With DFT-PBEsol, we obtain for Ga3AlP2SbAs (P1) (at 2 GPa) a mean atomic volume of 22.1 Å^3/atom.